First-principles data

## amorphous oxide with a metal composition of In:Ga:Zn = 3:1:2, In atom (bonded to 6 O; 3.72 Å from the defect) at an O vacancy with one H 2.3 Å away (charge -1; as H on metal; the missing O was bonded to 3 In and 1 Ga; the metals nearest to the vacant site are Ga at 1.8 Å, In at 2.1 Å, In at 2.3 Å, In at 2.7 Å and Zn at 3.0 Å)
r2SCAN meta-GGA results
remark: such values missed their lab check, which had only other elements; a learned potential made the glass; the structure isn't a minimum in HSE06; it may ionize in a larger cell; metals trap two of the electrons, and in HSE06 such forms are almost never as stable as charge +1
¹¹⁵In C_Q: -294 MHz
η$_Q$: 0.47

## Ta(CH$_3$O)$_4$N* → Ta(CH$_3$O)$_4$* + N* on ε-TaN(10$\bar{1}$1) (N-terminated)
r2SCAN+rVV10//rev-vdW-DF2 results
remark: this method puts whole depositions too far uphill
reaction energy E$_{rxn}$, non-interacting separate adsorbates: -0.11 eV

## amorphous oxide with a metal composition of In:Ga:Zn = 2:1:2, In atom (bonded to 6 O; 2.63 Å from the defect) at interstitial H (charge -1; as a hydroxyl; nearest metals Ga at 2.3 Å, Ga at 2.5 Å, Ga at 2.6 Å, Zn at 2.6 Å and In at 2.6 Å)
LAK on r2SCAN geometries results
remark: such values missed their lab check, which had only other elements; a learned potential made the glass; metals trap two of the electrons, and in HSE06 such forms are almost never as stable as charge +1; includes a lasting rearrangement of the glass
¹¹⁵In C_Q: 202 MHz

## HfZrO4 (space group Pc), Si on Hf's site next to W on Hf's site, polar orthorhombic phase, Hf and Zr in alternate (001) planes, charge 0, spin 1, about C1 symmetry, nucleus: W with 7 O at 1.97 to 2.37 Å, part of the defect and with the most spin
HSE06 hybrid DFT results
spin density integrated over the atom's Voronoi cell: 1.498 electrons
s-projected spin magnetization within the atom's PAW sphere: 0.073 electrons
integrated p spin density inside the atomic PAW sphere: 0.005 electrons
integrated d spin density inside the atomic PAW sphere: 1.442 electrons
atomic f spin population ρ$_f$ (PAW sphere): 0.001 electrons

## amorphous In-Ga-Zn oxide (In:Ga:Zn = 3:2:1), In atom (bonded to 6 O at 2.08 to 2.35 Å), defect-free, quenched sample 3
r2SCAN with semicore states results
remark: such values missed their lab check, which had only other elements; a learned potential made the glass
¹¹⁵In C_Q: -251 MHz

## gas-phase dissociative ionization e⁻ + V(NtBu)I3 → V(NtBu)I2 + I⁺ + 2 e⁻
PBE0-D3(BJ)//ωB97X-D3(BJ) results
remark: not checked against measurements; the double hybrid and the other functionals disagree; includes a large, rough spin-orbit shift
thermochemical reaction threshold ΔE(0 K): 12.53 eV

## low quartz (silicon(IV) oxide), vacancy–Al defect pair (VO–AlSi), N↑ − N↓ equivalent to 0 μB at q = +1 and 1 μB at q = 0, higher-lying local minimum at q = +1
HSE06 hybrid DFT results
remark: it has rearranged away from the named sites; one charge is never the lowest (negative U)
(+1/0) charge transition level above the VBM: 3.76 eV
(+1/0) charge transition level below the CBM: 4.06 eV

## Ti$_2$AlN (space group P6$_3$/mmc, no. 194), Hf at the Ti position (HfTi)
RPBE on r2SCAN geometries results
remark: not checked against measurements
heat of solution of hafnium (references: bulk Hf and bulk Ti): 0.46 eV